Relaxed structures from a DFT study of interstitial O near the interface of Hf0.5Zr0.5O2/SiO2 on Si(001)

They can include metastable forms and reference structures, such as a clean host or a free molecule. Learned potentials proposed many of the starting structures, and made any amorphous part.

A periodic cell (H4Hf17O131Si122Zr16, charge -2), relaxed in HSE06:
290
Lattice="10.8885 0 0 0 10.8885 0 1.0861 -0.355 38.0228" pbc="T T T"
O 3.035 8.259 0
O 2.874 2.716 0.223
Si 4.052 3.84 0.305
O 8.335 8.106 0.274
Si 9.484 9.252 0.276
Si 1.615 1.711 0.444
Si 2.025 7.037 0.375
Si 7.218 6.958 0.516
Si 4.126 9.383 0.454
Si 7.523 1.781 0.589
Si 9.193 3.558 0.643
Si 2.846 0.042 1.65
Si 0.262 8.129 1.554
Si 8.504 0.003 1.73
Si 5.691 2.77 1.677
Si 3.042 5.451 1.731
Si 8.321 5.37 1.823
Si 5.651 8.179 1.769
Si 0.117 2.743 1.878
Si 4.29 1.369 3.001
Si 9.803 6.782 3.012
Si 1.543 9.512 3.016
Si 1.576 4.146 3.083
Si 4.353 6.787 3.145
Si 7.053 9.561 3.063
Si 9.796 1.277 3.213
Si 6.939 4.09 3.181
Si 5.646 0.012 4.4
Si 2.941 2.728 4.392
Si 2.925 8.173 4.401
Si 8.42 8.152 4.383
Si 8.362 2.691 4.454
Si 0.228 5.474 4.453
Si 0.269 10.817 4.509
Si 5.654 5.452 4.552
Si 6.994 1.349 5.796
Si 1.617 1.358 5.799
Si 4.26 4.068 5.819
Si 9.745 4.077 5.786
Si 1.58 6.831 5.795
Si 7.07 6.822 5.816
Si 4.297 9.528 5.774
Si 9.747 9.482 5.811
Si 8.373 -0.017 7.125
Si 0.222 2.712 7.141
Si 2.919 5.46 7.149
Si 5.672 8.176 7.147
Si 2.961 0.003 7.169
Si 5.645 2.714 7.15
Si 8.402 5.433 7.173
Si 0.217 8.143 7.176
Si 9.724 1.347 8.489
Si 4.322 1.362 8.534
Si 1.568 4.1 8.497
Si 7.006 4.067 8.507
Si 4.303 6.798 8.506
Si 9.754 6.79 8.546
Si 1.58 9.516 8.51
Si 7.036 9.534 8.51
Si 11.065 -0.035 9.84
Si 2.958 2.77 9.839
Si 5.701 0.007 9.878
Si 8.349 2.69 9.863
Si 5.655 5.43 9.87
Si 11.104 5.423 9.892
Si 2.96 8.172 9.871
Si 8.375 8.163 9.878
Si 1.567 1.37 11.082
Si 9.685 4.068 11.202
Si 1.59 6.805 11.221
Si 6.997 6.807 11.222
Si 4.363 9.527 11.218
Si 7.027 1.34 11.301
Si 4.319 4.087 11.275
Si 9.708 9.521 11.271
Si 2.979 0.09 12.415
Si 11.055 2.636 12.439
Si 2.97 5.499 12.604
Si 8.344 5.455 12.573
Si 5.693 8.161 12.642
Si 11.111 8.155 12.577
Si 8.329 -0.064 12.705
Si 5.67 2.712 12.665
Si 1.523 4.034 13.701
Si 1.676 9.591 13.728
Si 9.782 1.3 13.934
Si 9.735 6.802 13.938
Si 4.274 1.314 13.969
Si 7.008 4.118 14.01
Si 4.269 6.888 14.049
Si 7.01 9.452 14.172
Si 2.595 2.53 15.092
Si 10.934 5.164 15.081
Si 0.562 0.15 15.16
Si 8.705 2.957 15.168
Si 3.284 8.74 15.194
Si 5.093 10.375 15.24
Si 5.847 5.731 15.343
Si 8.252 7.813 15.492
O 1.556 1.37 15.568
O 9.827 4.065 15.619
O 7.055 6.744 15.753
H 0.813 5.766 16.188
O 2.908 3.396 16.416
O 8.101 2.211 16.468
O 11.229 10.198 16.541
H 5.369 -0.104 16.645
O 2.486 8.575 16.633
O 5.118 5.357 16.737
O 8.94 8.035 16.955
Si 1.313 9.307 17.521
O 6.434 3.512 17.938
Si 7.828 2.687 18.004
Si 2.512 3.385 18
O 10.042 5.88 18.075
O 1.02 3.993 18.224
Si 5.285 4.619 18.175
Si 9.806 7.468 18.24
O 11.251 8.203 18.196
O 9.185 3.451 18.447
O 2.6 1.862 18.483
O 3.789 4.173 18.633
O 2.061 10.205 18.622
Si 10.428 4.464 18.81
O 7.475 1.393 18.851
O 5.877 5.57 19.326
Si 2.05 0.712 19.471
O 9.035 7.767 19.633
O 11.389 1.08 19.764
O 6.594 10.058 19.925
Si 7.482 0.512 20.207
O 9.064 0.151 20.413
O 10.511 4.628 20.378
O 2.922 0.636 20.803
Si 6.302 5.212 20.871
Si 10.359 0.907 20.987
O 7.717 4.505 21.08
Si 9.206 7.948 21.254
Hf 5.98 8.802 21.309
O 6.981 1.303 21.497
O 5.197 4.174 21.469
O 6.307 6.682 21.547
O 10.384 8.885 21.646
O 3.245 5.822 21.719
O 10.021 2.298 21.764
O 4.127 8.286 21.884
O 7.852 8.551 22.002
Zr 9.469 4.298 22.055
O 9.253 6.539 22.075
O 2.758 3.228 22.175
O 11.089 0.236 22.268
Si 3.827 4.414 22.256
O 1.55 7.71 22.257
Si 3.029 7.243 22.439
Hf 3.024 1.119 22.741
O 5.618 10.197 22.653
O 11.146 4.771 23.232
Zr 0.712 9.292 23.18
O 2.641 10.021 23.24
Zr 7.571 6.803 23.421
Hf 6.85 0.85 23.455
O 4.758 1.86 23.565
O 1.458 1.846 23.667
O 8.489 2.757 23.667
O 8.634 0.209 23.769
Hf 10.22 1.457 23.848
O 6.407 5.135 23.821
O 3.792 4.617 23.903
O 8.778 5.179 24.068
O 3.367 7.25 24.1
Hf 1.746 3.803 24.197
O 5.86 7.703 24.166
Zr 4.444 9.313 24.194
O 10.969 -0.222 24.844
Zr 10.461 6.137 24.762
O 11.518 7.905 24.767
O 8.765 7.624 24.853
Hf 4.998 5.975 25.02
Zr 7.487 3.828 25.055
O 6.065 10.3 25.055
O 3.574 0.334 25.185
O 10.967 3.024 25.311
O 6.719 1.831 25.373
O 1.382 5.511 25.488
Zr 4.571 2.207 25.588
O 2.709 2.992 25.885
O 5.536 4.073 25.988
Hf 2.163 7.361 26.097
O 3.713 8.795 26.112
O 6.752 6.287 26.345
O 3.762 6.085 26.595
O 9.798 6.059 26.648
O 8.72 9.794 26.579
Zr 6.952 -0.167 26.742
Hf 8.343 7.654 26.832
Hf 10.631 10.489 26.797
O 7.967 3.795 27.017
O 1.324 9.148 27.006
Zr 3.098 10.531 27
O 1.521 0.824 27.107
O 9.956 1.488 27.145
Hf 0.936 2.747 27.135
O 4.792 0.999 27.343
O 6.612 8.891 27.629
Zr 6.517 4.983 27.949
O 1.858 6.856 28.127
O 9.988 7.946 28.124
O 7.284 1.207 28.217
O 10.414 3.959 28.263
Hf 8.891 2.562 28.438
O 2.259 3.772 28.384
O 4.915 3.769 28.584
Zr 3.369 5.487 28.552
O 8.05 6.199 28.627
Hf 9.989 5.908 28.777
O 5.201 6.494 28.91
O 2.812 9.67 29.017
O 10.646 10.347 28.96
Zr 0.843 8.548 29.068
Zr 5.601 1.937 29.196
Hf 5.809 8.4 29.43
O 7.292 3.488 29.497
O 0.877 1.919 29.552
O 5.411 10.502 29.69
O 3.737 1.519 29.94
O 11.058 6.959 30.228
Hf 2.366 2.981 30.265
O 9.208 1.865 30.352
O 2.886 5.125 30.459
O 7.393 8.249 30.474
Hf 3.64 10.388 30.609
Zr 10.873 0.498 30.658
O 9.563 4.623 30.882
O 4.499 8.525 31.027
O 0.904 9.372 31.006
O 5.862 2.485 31.338
Zr 7.926 3.232 31.458
O 2.01 0.841 31.713
O 1.099 3.696 31.781
Si 7.726 8.444 32.031
O 3.54 3.397 32.147
Si 10.61 4.488 32.081
O 7.112 4.941 32.202
Hf 11.168 7.86 32.202
O 9.184 7.895 32.319
O 9.894 0.138 32.412
O 2.428 7.226 32.351
O 7.472 9.987 32.429
Zr 2.534 5.193 32.532
Si 4.855 2.608 32.6
O 11.248 5.819 32.728
O 7.824 1.745 32.784
O 3.266 9.849 32.838
O 6.549 7.615 32.878
Si 8.423 0.278 33.032
O 4.283 1.148 33.042
Hf 4.1 7.967 33.019
Si 2.784 0.479 33.098
O 4.779 5.97 33.069
O 9.85 3.585 33.234
Si 6.422 5.965 33.195
O 5.442 3.325 33.957
O 11.224 8.698 34.037
O 1.958 0.79 34.426
O 2.464 5.229 34.518
O 7.228 5.854 34.624
O 8.277 0.074 34.665
Si 10.034 3.438 34.864
O 3.465 7.646 34.925
O 11.551 2.885 35.258
O 8.853 2.502 35.421
O 9.663 4.899 35.449
O 9.306 7.452 35.392
O 3.517 2.533 35.491
Si 5.137 2.801 35.469
Si 2.496 6.486 35.52
Si 10.801 8.131 35.458
O 6.237 1.596 35.648
Si 1.992 1.943 35.559
Si 8.519 6.056 35.584
Si 7.845 1.254 35.664
O 11.884 7.007 35.88
O 5.455 3.796 36.739
O 10.823 9.216 36.718
O 1.908 1.236 37.028
O 2.925 5.904 36.996
O 7.883 6.004 37.09
O 8.161 0.783 37.18
H 10.776 3.637 37.349
H 5.862 9.604 37.273

A periodic cell (H4Hf17O131Si122Zr16, charge +1, net moment 1 μB), relaxed in HSE06:
290
Lattice="10.8885 0 0 0 10.8885 0 1.0861 -0.355 38.0228" pbc="T T T"
O 2.868 2.716 0.196
Si 4.042 3.843 0.29
O 8.339 8.103 0.255
Si 9.477 9.258 0.266
Si 1.605 1.718 0.424
Si 2.025 7.044 0.37
Si 4.128 9.384 0.424
Si 7.219 6.96 0.504
Si 7.523 1.791 0.573
Si 9.197 3.564 0.619
Si 2.849 0.044 1.628
Si 0.264 8.14 1.554
Si 8.499 0.011 1.723
Si 5.691 2.775 1.67
Si 3.042 5.455 1.729
Si 8.329 5.371 1.812
Si 5.653 8.187 1.756
Si 0.116 2.751 1.868
Si 4.293 1.369 2.978
Si 9.809 6.783 2.993
Si 1.551 9.521 3.001
Si 7.057 9.562 3.047
Si 1.581 4.146 3.068
Si 4.362 6.793 3.128
Si 9.801 1.281 3.198
Si 6.945 4.094 3.166
Si 5.654 0.019 4.388
Si 2.951 2.729 4.383
Si 8.37 2.696 4.449
Si 0.235 5.477 4.444
Si 2.935 8.181 4.393
Si 8.429 8.154 4.372
Si 5.664 5.458 4.543
Si 0.279 10.824 4.5
Si 7.005 1.349 5.782
Si 1.63 1.36 5.785
Si 4.275 4.069 5.802
Si 9.759 4.079 5.772
Si 1.593 6.83 5.777
Si 7.083 6.825 5.8
Si 4.313 9.533 5.758
Si 9.761 9.481 5.793
Si 8.388 -0.019 7.115
Si 0.241 2.716 7.135
Si 5.662 2.717 7.142
Si 2.934 5.459 7.138
Si 5.69 8.182 7.138
Si 2.98 0.007 7.16
Si 8.419 5.437 7.163
Si 0.233 8.144 7.165
Si 9.745 1.344 8.466
Si 4.339 1.369 8.522
Si 1.588 4.101 8.49
Si 7.031 4.067 8.49
Si 4.325 6.797 8.48
Si 9.773 6.791 8.532
Si 1.603 9.513 8.487
Si 7.056 9.533 8.502
Si 11.09 -0.036 9.82
Si 8.38 2.689 9.849
Si 2.981 2.773 9.843
Si 5.724 0.017 9.869
Si 5.678 5.431 9.852
Si 11.124 5.425 9.889
Si 2.985 8.168 9.85
Si 8.4 8.161 9.876
Si 1.588 1.361 11.068
Si 9.716 4.056 11.193
Si 1.623 6.805 11.202
Si 7.021 6.794 11.206
Si 4.386 9.523 11.186
Si 7.059 1.351 11.284
Si 4.352 4.095 11.265
Si 9.746 9.522 11.251
Si 3 0.076 12.401
Si 11.092 2.629 12.449
Si 8.357 5.425 12.568
Si 3.002 5.506 12.599
Si 5.72 8.167 12.611
Si 11.151 8.155 12.563
Si 8.374 -0.051 12.678
Si 5.713 2.728 12.661
Si 1.581 4.018 13.698
Si 1.705 9.589 13.732
Si 4.319 1.305 13.92
Si 9.804 1.302 13.941
Si 9.775 6.771 13.881
Si 4.292 6.921 14.025
Si 7.032 4.114 14.052
Si 7.056 9.461 14.112
Si 10.98 5.151 15.048
Si 2.668 2.506 15.086
Si 0.597 0.164 15.161
Si 8.745 2.946 15.22
Si 3.357 8.796 15.19
Si 5.172 10.401 15.201
Si 5.866 5.785 15.336
Si 8.298 7.816 15.396
O 1.596 1.379 15.568
O 9.893 4.047 15.633
O 7.101 6.77 15.74
H 0.917 5.781 16.098
O 3.081 3.279 16.444
H 5.45 -0.073 16.605
O 8.19 2.222 16.571
O 11.277 10.236 16.56
O 5.083 5.517 16.738
O 2.636 8.736 16.679
O 9.049 8.069 16.832
Si 1.388 9.368 17.524
O 6.621 3.827 17.83
O 10.144 5.843 17.822
Si 7.879 2.836 18.046
Si 2.648 3.354 18.007
Si 9.947 7.43 18.032
O 1.143 3.98 18.149
Si 5.346 4.768 18.148
O 11.386 8.151 18.087
O 9.299 3.473 18.535
O 2.667 1.885 18.645
O 3.911 4.175 18.637
Si 10.566 4.508 18.658
O 1.975 10.256 18.731
O 7.273 1.746 19.044
O 5.877 5.718 19.346
O 9.208 7.618 19.463
Si 2.033 0.747 19.593
O 11.41 1.218 19.953
O 6.341 10.367 20.006
O 10.696 4.89 20.211
O 8.979 0.416 20.342
Si 7.369 0.721 20.285
O 2.883 0.581 20.942
Si 6.355 5.385 20.863
Si 9.416 7.98 21.011
Si 10.255 1.079 21.056
O 7.807 4.737 21.101
O 7.985 8.859 21.248
Hf 5.874 9.018 21.368
O 10.546 8.979 21.381
O 5.302 4.317 21.512
O 6.364 6.864 21.57
O 7.025 1.3 21.742
O 3.236 5.819 21.743
Zr 9.696 4.555 21.841
O 9.984 2.507 21.859
O 4.1 8.306 21.997
O 9.279 6.772 22.1
O 2.908 3.181 22.219
Si 3.9 4.438 22.27
O 1.508 7.692 22.268
O 10.734 0.279 22.389
Si 2.984 7.228 22.476
O 7.562 8.982 22.625
O 5.152 10.476 22.67
Hf 3.177 1.056 22.837
Zr 11.517 9.272 23.146
O 11.257 4.844 23.173
Zr 7.528 6.739 23.421
O 2.469 10.015 23.361
Hf 6.539 0.903 23.628
O 1.527 1.844 23.674
O 4.882 2.038 23.701
O 3.81 4.664 23.92
O 8.828 4.955 23.948
O 6.444 5.098 23.904
Hf 10.384 1.589 23.982
O 8.372 2.063 24.055
O 3.303 7.254 24.14
Hf 1.817 3.847 24.195
O 5.814 7.654 24.207
Zr 4.376 9.251 24.233
O 11.414 7.879 24.732
O 10.607 -0.196 24.818
Zr 10.399 6.064 24.802
O 8.691 7.49 24.882
O 6.205 10.186 24.944
O 3.679 0.356 25.135
Zr 7.484 3.679 25.084
Hf 4.998 5.964 25.086
O 10.984 3.112 25.296
O 1.36 5.515 25.492
O 6.566 1.71 25.617
Zr 4.519 2.247 25.813
O 2.67 3.032 25.922
O 5.561 4.057 26.004
Hf 2.097 7.353 26.081
O 3.651 8.808 26.123
O 6.681 6.285 26.422
O 3.713 6.084 26.602
O 8.593 9.786 26.612
O 9.768 6.022 26.682
Zr 6.796 -0.225 26.831
O 1.436 0.819 26.948
Hf 8.271 7.606 26.88
Hf 10.501 10.48 26.852
O 7.964 3.772 26.986
O 1.226 9.153 26.958
Zr 2.987 10.509 27.004
O 9.919 1.511 27.123
Hf 0.897 2.758 27.199
O 4.688 0.9 27.42
O 6.498 8.819 27.644
Zr 6.476 4.94 27.983
O 1.84 6.891 28.125
O 9.924 7.936 28.139
O 7.256 1.151 28.261
O 10.369 3.941 28.279
O 2.23 3.777 28.389
Hf 8.852 2.528 28.471
O 4.889 3.658 28.521
Zr 3.313 5.501 28.572
O 8.003 6.181 28.64
Hf 9.937 5.882 28.838
O 5.172 6.411 28.938
O 10.582 10.357 28.949
O 2.736 9.722 28.97
Zr 11.671 8.539 29.066
Zr 5.586 1.892 29.283
O 0.887 1.887 29.467
O 7.273 3.476 29.498
Hf 5.755 8.342 29.478
O 5.378 10.467 29.72
O 3.715 1.507 29.982
O 11.042 6.953 30.22
Hf 2.337 2.971 30.284
O 9.224 1.884 30.361
O 2.864 5.104 30.459
O 7.359 8.222 30.478
Hf 3.586 10.368 30.607
Zr 10.861 0.503 30.672
O 9.534 4.66 30.848
O 4.398 8.482 30.991
O 11.761 9.373 30.983
O 5.833 2.503 31.346
Zr 7.904 3.252 31.498
O 1.955 0.855 31.702
O 1.048 3.689 31.752
Si 7.701 8.432 32.037
Si 10.572 4.501 32.06
O 3.496 3.389 32.152
O 7.073 4.951 32.192
Hf 11.147 7.866 32.224
O 9.161 7.878 32.306
O 9.869 0.132 32.392
O 2.39 7.218 32.358
O 7.454 9.979 32.41
Si 4.815 2.606 32.61
Zr 2.5 5.189 32.556
O 11.22 5.818 32.717
O 7.798 1.731 32.752
O 3.216 9.85 32.795
O 6.505 7.617 32.872
Si 8.397 0.266 33.027
O 4.248 1.135 33.013
Hf 4.056 7.964 33.042
Si 2.744 0.481 33.089
O 4.739 5.971 33.064
O 9.782 3.596 33.188
Si 6.383 5.968 33.202
O 5.418 3.322 33.949
O 11.196 8.71 34.031
O 1.925 0.784 34.415
O 2.43 5.229 34.52
O 7.196 5.858 34.617
O 8.249 0.074 34.651
Si 9.994 3.44 34.835
O 3.42 7.646 34.917
O 11.515 2.885 35.202
O 8.809 2.506 35.377
O 9.637 4.906 35.405
O 9.273 7.463 35.368
Si 1.959 1.95 35.543
O 3.486 2.538 35.458
Si 5.109 2.798 35.468
Si 2.454 6.485 35.531
Si 10.766 8.14 35.458
O 6.205 1.588 35.631
Si 8.495 6.061 35.573
Si 7.814 1.253 35.656
O 11.842 7.005 35.862
O 5.436 3.801 36.721
O 10.806 9.227 36.705
O 1.88 1.256 37.012
O 2.894 5.907 36.995
O 7.876 6.001 37.081
O 8.15 0.792 37.165
H 5.861 9.598 37.238
H 10.775 3.643 37.322
O 4.129 7.896 37.998

A periodic cell (H4Hf17O131Si122Zr16, charge -1, net moment 1 μB), relaxed in HSE06:
290
Lattice="10.8885 0 0 0 10.8885 0 1.0861 -0.355 38.0228" pbc="T T T"
O 3.036 8.262 0.01
O 2.873 2.722 0.249
Si 4.051 3.844 0.292
O 8.334 8.114 0.298
Si 9.484 9.256 0.262
Si 1.612 1.715 0.436
Si 2.027 7.037 0.358
Si 4.13 9.389 0.441
Si 7.219 6.959 0.506
Si 7.526 1.786 0.571
Si 9.198 3.564 0.63
Si 2.85 0.046 1.648
Si 0.265 8.132 1.557
Si 8.504 0.01 1.729
Si 5.694 2.773 1.678
Si 3.042 5.455 1.734
Si 8.325 5.371 1.823
Si 5.652 8.184 1.767
Si 0.114 2.746 1.88
Si 4.292 1.373 2.995
Si 9.805 6.784 3.005
Si 1.545 9.517 3.01
Si 1.577 4.148 3.077
Si 4.353 6.794 3.139
Si 7.055 9.563 3.056
Si 9.794 1.281 3.211
Si 6.941 4.094 3.177
Si 5.649 0.017 4.402
Si 2.942 2.731 4.396
Si 2.925 8.179 4.405
Si 8.421 8.154 4.385
Si 8.362 2.696 4.46
Si 0.228 5.476 4.455
Si 0.27 10.82 4.51
Si 5.653 5.456 4.552
Si 1.617 1.36 5.798
Si 6.995 1.352 5.797
Si 4.262 4.072 5.818
Si 9.746 4.08 5.786
Si 1.581 6.833 5.793
Si 7.069 6.825 5.813
Si 4.299 9.533 5.773
Si 9.749 9.484 5.809
Si 8.375 -0.015 7.131
Si 0.223 2.714 7.147
Si 2.962 0.006 7.174
Si 5.646 2.717 7.156
Si 8.402 5.436 7.177
Si 2.92 5.462 7.154
Si 0.218 8.145 7.181
Si 5.672 8.179 7.152
Si 9.725 1.349 8.491
Si 4.322 1.365 8.535
Si 1.569 4.102 8.499
Si 7.007 4.07 8.509
Si 4.304 6.801 8.506
Si 9.753 6.793 8.545
Si 1.581 9.518 8.511
Si 7.036 9.535 8.512
Si 11.065 -0.034 9.848
Si 2.959 2.771 9.848
Si 5.701 0.009 9.886
Si 8.35 2.691 9.872
Si 5.656 5.432 9.878
Si 11.104 5.426 9.898
Si 2.961 8.174 9.878
Si 8.375 8.164 9.886
Si 1.57 1.369 11.085
Si 9.687 4.071 11.205
Si 1.591 6.807 11.222
Si 6.998 6.808 11.227
Si 4.366 9.525 11.221
Si 7.027 1.341 11.305
Si 4.32 4.087 11.28
Si 9.708 9.522 11.274
Si 2.98 0.089 12.43
Si 11.059 2.637 12.451
Si 2.969 5.501 12.612
Si 8.346 5.454 12.588
Si 11.11 8.154 12.586
Si 8.329 -0.064 12.714
Si 5.671 2.713 12.677
Si 5.695 8.163 12.655
Si 1.523 4.039 13.707
Si 1.678 9.585 13.732
Si 9.784 1.297 13.935
Si 9.738 6.801 13.945
Si 4.276 1.314 13.978
Si 7.007 4.117 14.018
Si 4.266 6.891 14.051
Si 7.011 9.454 14.181
Si 2.594 2.534 15.107
Si 10.939 5.166 15.101
Si 0.562 0.144 15.176
Si 8.707 2.951 15.186
Si 3.283 8.742 15.212
Si 5.097 10.38 15.258
Si 5.841 5.731 15.361
Si 8.255 7.811 15.508
O 1.553 1.369 15.559
O 9.831 4.061 15.614
O 7.054 6.744 15.743
H 0.821 5.766 16.206
O 2.904 3.399 16.423
O 8.105 2.197 16.472
O 11.232 10.189 16.546
O 2.482 8.568 16.638
H 5.38 -0.099 16.66
O 5.103 5.368 16.743
O 8.944 8.031 16.961
Si 1.314 9.301 17.54
O 6.436 3.521 17.903
Si 7.822 2.685 18.012
Si 2.508 3.381 18.015
O 10.041 5.873 18.065
O 1.016 3.99 18.222
Si 5.284 4.619 18.183
O 11.25 8.194 18.2
Si 9.805 7.458 18.255
O 9.183 3.447 18.439
O 2.599 1.854 18.479
O 3.79 4.167 18.637
O 2.068 10.201 18.625
Si 10.424 4.46 18.82
O 7.449 1.398 18.852
O 5.883 5.565 19.326
Si 2.053 0.709 19.483
O 9.026 7.756 19.635
O 11.389 1.072 19.761
O 6.591 10.052 19.92
Si 7.474 0.507 20.208
O 9.06 0.156 20.394
O 10.507 4.628 20.381
O 2.927 0.634 20.807
Si 6.304 5.21 20.877
Si 10.354 0.905 20.983
O 7.718 4.499 21.072
Si 9.2 7.946 21.259
Hf 5.974 8.8 21.312
O 6.978 1.298 21.497
O 5.196 4.172 21.464
O 6.31 6.681 21.545
O 10.384 8.884 21.629
O 3.24 5.814 21.715
O 10.019 2.297 21.756
O 4.121 8.277 21.865
O 7.85 8.554 22.005
Zr 9.461 4.291 22.069
O 9.248 6.537 22.078
O 2.759 3.221 22.173
O 1.545 7.705 22.249
O 11.08 0.232 22.264
Si 3.826 4.409 22.255
Si 3.025 7.238 22.431
O 5.604 10.198 22.65
Hf 3.028 1.114 22.753
O 11.143 4.769 23.229
Zr 0.709 9.287 23.174
O 2.636 10.013 23.234
Zr 7.57 6.806 23.427
Hf 6.842 0.845 23.456
O 4.763 1.867 23.565
O 1.456 1.842 23.663
O 8.496 2.765 23.659
O 8.629 0.212 23.771
Hf 10.218 1.454 23.844
O 6.406 5.134 23.817
O 3.791 4.613 23.901
O 8.776 5.18 24.07
O 3.365 7.248 24.093
Hf 1.744 3.801 24.193
O 5.856 7.705 24.161
Zr 4.437 9.311 24.194
O 10.967 -0.225 24.838
Zr 10.461 6.136 24.76
O 11.517 7.903 24.761
O 8.766 7.626 24.852
Hf 4.995 5.973 25.015
Zr 7.486 3.827 25.053
O 6.062 10.299 25.052
O 3.571 0.336 25.17
O 10.966 3.023 25.306
O 6.721 1.831 25.37
O 1.381 5.509 25.485
Zr 4.57 2.213 25.587
O 2.707 2.991 25.881
O 5.535 4.074 25.986
Hf 2.161 7.36 26.092
O 3.709 8.796 26.108
O 6.752 6.287 26.34
O 3.761 6.086 26.592
O 9.797 6.059 26.646
O 8.719 9.793 26.576
Zr 6.953 -0.168 26.737
Hf 8.342 7.654 26.83
Hf 10.63 10.489 26.79
O 7.965 3.794 27.015
O 1.321 9.148 27
Zr 3.096 10.534 26.992
O 1.518 0.825 27.103
O 9.954 1.488 27.141
Hf 0.933 2.748 27.13
O 4.786 1.001 27.337
O 6.612 8.889 27.625
Zr 6.515 4.985 27.946
O 1.853 6.854 28.123
O 9.986 7.946 28.123
O 7.281 1.205 28.213
O 10.411 3.956 28.262
Hf 8.887 2.56 28.432
O 2.256 3.773 28.381
Zr 3.367 5.488 28.545
O 4.912 3.769 28.582
O 8.048 6.198 28.625
Hf 9.987 5.907 28.771
O 5.199 6.494 28.906
O 2.81 9.669 29.006
O 10.645 10.346 28.956
Zr 0.842 8.548 29.06
Zr 5.598 1.935 29.189
Hf 5.81 8.399 29.424
O 7.288 3.485 29.495
O 0.875 1.917 29.552
O 5.406 10.498 29.683
O 3.735 1.517 29.941
O 11.055 6.959 30.227
Hf 2.365 2.98 30.26
O 9.204 1.862 30.351
O 2.883 5.128 30.457
O 7.393 8.251 30.471
Hf 3.634 10.385 30.599
Zr 10.871 0.497 30.652
O 9.56 4.618 30.886
O 4.496 8.522 31.023
O 0.91 9.371 31.001
O 5.863 2.477 31.337
Zr 7.924 3.228 31.45
O 2.011 0.84 31.713
O 1.101 3.697 31.78
Si 7.726 8.447 32.027
O 3.542 3.399 32.143
Si 10.611 4.487 32.08
O 7.112 4.936 32.204
Hf 11.166 7.858 32.187
O 9.182 7.899 32.323
O 9.896 0.135 32.411
O 2.427 7.228 32.352
O 7.469 9.989 32.429
Zr 2.534 5.195 32.52
Si 4.854 2.607 32.594
O 11.247 5.818 32.727
O 7.828 1.749 32.795
O 3.272 9.85 32.84
O 6.548 7.614 32.875
Si 8.424 0.277 33.026
Hf 4.103 7.969 33.008
Si 2.786 0.478 33.096
O 4.281 1.156 33.059
O 4.778 5.97 33.068
O 9.857 3.583 33.239
Si 6.421 5.965 33.188
O 5.441 3.328 33.954
O 11.231 8.694 34.033
O 1.958 0.79 34.427
O 2.459 5.226 34.516
O 7.228 5.856 34.623
O 8.28 0.071 34.665
Si 10.037 3.438 34.863
O 3.471 7.647 34.928
O 11.551 2.886 35.273
O 8.861 2.501 35.436
O 9.312 7.451 35.403
Si 10.809 8.126 35.449
O 3.519 2.532 35.508
Si 5.137 2.8 35.458
O 9.663 4.896 35.459
Si 2.499 6.486 35.506
Si 1.993 1.944 35.552
Si 8.521 6.054 35.574
Si 7.846 1.254 35.652
O 6.239 1.6 35.653
O 11.893 7.014 35.896
O 5.453 3.796 36.737
O 10.822 9.218 36.714
O 1.907 1.236 37.03
O 2.932 5.899 36.991
O 7.884 6.007 37.088
O 8.154 0.779 37.177
H 10.798 3.659 37.349
H 5.863 9.607 37.258
